Compound	Case	Functional	Remark	Result
bare Cu(111) surface	reaction Ru(tmm)(CO)3 → Ru(CO)3* + tmm* (Ru(tmm)(CO)3 = tricarbonyl(trimethylenemethane)ruthenium) at a full inhibitor layer of 1,3-diisopropylimidazol-2-ylidene (bound by IiPr → IiPr*; 1.3 per nm²), lateral cell area: 1.48 nm²	r2SCAN+rVV10	not checked against measurements; from a constrained structure, not a true saddle; the top may be a constrained point on the way into the layer	transition-state energy (relative to the separated reactants) 0.64 eV; shift of the transition-state energy by the inhibitor (inhibited less uninhibited surface, each at its best site) 1.18 eV
bare TiN(100) slab	(1,3-cyclohexadiene)(p-cymene)ruthenium adsorbed on a full inhibitor layer of butanethiol (bound by BuSH → C4H9S* + ½ H2; 5.6 per nm²), lateral cell area: 1.78 nm²	r2SCAN+rVV10	its electronic state is in doubt; the reference layer relaxed to a lower form	shortest distance from the molecule's H to an inhibitor's C 2.68 Å; height of the precursor's Ru above the undisturbed layer's top heavy atom 4.1 Å; net Bader charge of the adsorbed molecule 0.00 e